tin silicide (SnSi5) (space group P3m1), (11-20)-oriented surface, H-passivated thin film, t = 4.0 Å by PBEsol → electron affinity 3.07 eV
TiTaRu2 (space group P4/mmm), (110) surface, 6.5 Å film by WC → electronic density of states near the Fermi level (within about 0.2 eV) 0.772 states/eV per atom
(10-10)-oriented intermetallic MgAl surface (space group R-3m), film thickness 6.2 Å by PBE+D3(BJ) → WF 3.93 eV
ordered In0.5Ga0.25Al0.25P (space group Amm2) by PET-OMAD-S (machine-learned potential) → heat of formation -0.33 eV per atom
InCuSTe (space group I212121) by PBE → a-axis lattice constant 5.917 Å, lattice constant b 5.954 Å, lattice constant c 11.95 Å
ordered In0.5Ga0.5AlO3 (space group R3) by PBEsol (remark: doubtful) → hole effective mass m_h* harmonically averaged over directions 2.047 mₑ
intermetallic MoSn2 (space group P6222) by SCAN → calculated electronic band gap 0.37 eV
orthorhombic perovskite strontium zirconium trioxide (space group Pnma), sodium substituting for strontium (NaSr), 25% Na-doped by PBE → a-axis lattice constant 5.873 Å, lattice constant b 8.266 Å, lattice constant c 5.817 Å, average nearest-neighbor distance at the 8-coordinate dopant site 2.820 Å, ΔV_atom/V_atom -0.349 %
ordered In0.75Ga0.25N (space group Pm), neutral indium-on-gallium antisite (InGa) (site 2 of 2), vs. pure elements, 32 atoms/cell by PET-OMat-S (machine-learned potential) → formation enthalpy 0.93 eV
(11-20)-oriented CuPt-ordered GaP0.5As0.5 surface, film thickness 5.9 Å by HSE06@PBE → IP 5.54 eV
ordered AlP0.75As0.25 (space group R3m) by PBE+D3 → hole effective mass m_h* harmonically averaged over directions 0.339 mₑ
tantalum niobium oxide (TaNbO5) (space group Pmn21), (100)-oriented surface, film thickness 3.9 Å by PBE → IP 6.78 eV